NpAu₂K₂Se₄ (C2/m) / r2SCAN+rVV10 shifted to the HSE06 gap / RI (long-wavelength limit) 2.75 / optical dielectric constant 7.58 / n(589 nm) 3.14 / long-wavelength Δn 0.352 / refractive-index anisotropy at 589 nm 0.822 / direct absorption edge (α = 1 μm⁻¹) 1.24 eV
K₃TiO₄F₃ (Cmcm) / DFT-r2SCAN / c-axis electron effective mass 8.8 m_e / effective electron mass in the a direction 9.4 m_e / b-axis electron effective mass 22 m_e
CrSe₂O₆ (P2₁/c) / r2SCAN+U / magnetization 0.18 T
TaAlBiO₆ (P312) / DFT-r2SCAN / magnitude of the Al quadrupole coupling constant 0.771 MHz / Al NQR frequency ν_NQR (highest line) 0.231 MHz / tantalum electric field gradient (Vzz) 18.3 ×10²¹ V/m² / asymmetry parameter of the electric field gradient at Ta 0.00 / magnitude of the Ta quadrupole coupling constant 1404 MHz / Ta NQR frequency ν_NQR (highest line) 301 MHz
Cr₂Ca₂CsH₁₁ (I4/mmm) / DFT-r2SCAN / ΔE to next VB (same spin) 0.00 eV
Ni₃TeO₆ (P2₁/c) / r2SCAN+U / per-atom electron population of the occupied Ni(3d) states 8.2 / nickel 3d band centre (filled states only, valence band top at zero) -2.79 eV / per-atom electron population of the occupied Te(5s) states 0.7 / tellurium 5s band centre (filled states only, valence band top at zero) -10.09 eV / per-atom electron population of the occupied Te(5p) states 1.2 / tellurium 5p band centre (filled states only, valence band top at zero) -6.00 eV
C₂₈H₃₂Br₂CuN₈O₂ (P1̄) / r2SCAN+rVV10 / magnitude of the O quadrupole coupling constant 8.51 MHz / O NQR frequency ν_NQR (highest line) 2.31 MHz / bromine electric field gradient (Vzz) -4.25 ×10²¹ V/m² / asymmetry parameter of the electric field gradient at Br 0.34 / magnitude of the Br quadrupole coupling constant 31.7 MHz / Br NQR frequency ν_NQR (highest line) 16.2 MHz
Tl₄Hg₃O₂ (C2/m) / r2SCAN+rVV10 / D(EF) 0.032 per eV per atom